Computed values

With HSE06, we obtain for TiWCrC₃ in P3m1 (on the lattice of TiWTaC3) a total magnetic moment per atom of 0.39 Bohr magnetons per atom.

Calculations on PdCo8 in I4/mmm (+3% biaxial strain in the (001) plane) with optB88-vdW yield a total magnetic moment per atom of 1.51 Bohr magnetons per atom.

With MS-PBEl, we obtain for CdLa₂VO₆ in R3̄ (on the lattice of MgLa2VO6) a total magnetic moment per atom of 0.10 Bohr magnetons per atom.

Calculations on corundum vanadium(III) oxide in R3̄c (-1% biaxial strain in the (11-20) plane) with mBEEF yield a total magnetic moment per atom of 0.80 Bohr magnetons per atom.

Calculations on ordered Fe₃Sn₀.₅Ge₀.₅ in P4/mmm (on the lattice of Fe6AlGe) with r²SCAN yield a total magnetic moment per atom of 1.89 Bohr magnetons per atom.

Calculations on Hf₂VC in P6₃/mmc with PBEsol yield a total magnetic moment per atom of 0.25 Bohr magnetons per atom.

Calculations on TaMoCo₄ in F4̄3m (on the lattice of HfMoCo4) with MS-PBEl yield a total magnetic moment per atom of 1.05 Bohr magnetons per atom.

Calculations on TiPd5Si4 in P4/mmm with BEEF-vdW yield a total magnetic moment per atom of 0.09 Bohr magnetons per atom.

With r²SCAN, we obtain for NiO (nickel(II) oxide) in R3̄m a total magnetic moment per atom of 0.00 Bohr magnetons per atom.

With HSE06, we obtain for Mo₃ZrSe₈ in P3̄m1 (on the lattice of Hf3ZrSe8) a total magnetic moment per atom of 0.50 Bohr magnetons per atom.

With PBEsol, we obtain for SrRuTeO6 in P312 a total magnetic moment per atom of 0.22 Bohr magnetons per atom.

Calculations on La₂Mn₂O₃Te₂ in I4/mmm with HSE06 yield a total magnetic moment per atom of 0.00 Bohr magnetons per atom.

With r²SCAN, we obtain for Ti₄NbCo₅ in P4/mmm (at 4.5 GPa) a total magnetic moment per atom of 0.54 Bohr magnetons per atom.

Calculations on YMnPb in P63/mmc with PBEsol+SOC yield a total magnetic moment per atom of 1.13 Bohr magnetons per atom.

Calculations on Zr₃MnO in Pm3̄m (-2% uniaxial strain along [110]) with PBEsol yield a total magnetic moment per atom of 0.52 Bohr magnetons per atom.

With LDA, we obtain for MnPbAl2 in I4/mmm (on the lattice of MnGaAl2) a total magnetic moment per atom of 0.50 Bohr magnetons per atom.